HfSn2S3Se3 [P3m1] was studied in PET-OMAD-S+D3(BJ) (machine-learned potential), where its bulk elastic modulus equals 45 GPa.

InMnGaF6 [P312] was studied in PBEsol0 (remark: without LO-TO splitting), where its highest optical phonon frequency at Γ equals 522 cm⁻¹.

SnGe5Se5Te [P3m1] (at p = 1.5 GPa) was studied in PET-OMAD-S (machine-learned potential) (remark: without LO-TO splitting), where its highest optical phonon frequency at Γ equals 195 cm⁻¹.

ZrSn2S3Se3 [P3m1] (under biaxial strain of -1% in the (0001) plane) was studied in rVV10, where its strain energy per atom equals 2.035 meV per atom and its mean in-plane stress (negative in compression) equals -1.314 GPa.

K2MgZnSTe2 [Cm] was studied in LDA, where its V/N equals 28.9 Å³ per atom.

NbIrAgAl [F-43m] was studied in PET-OMat-S (machine-learned potential), where its minimum optical phonon frequency ω_min at the Γ point (imaginary modes negative) equals 88.86 cm⁻¹.

Within HISS, Ca2AgAuP2 [C2/m] (remark: doubtful) is found to have a calculated E_gap of 0.61 eV.

Within HSE06, Pd7Cd [Fm-3m] (uniaxial strain ∥ [110]: +2.4%) is found to have a V/N of 15.4 Å³ per atom.